{"formula": "Pt2AgTe3", "sg": "#164", "case": "point defect Te_{i}⁰, 36-atom cell, chemical potentials of the pure elements", "xc": "r2SCAN-L", "remark": "doubtful: it includes the strain energy of another functional's geometry", "defect formation energy [eV]": 0.96}
{"formula": "Ag2HgSiSeTe3", "sg": "Cm", "case": "(010) surface, 4.4 Å film", "xc": "PET-OMat-S (machine-learned potential)", "E_surf [J m⁻²]": 0.19}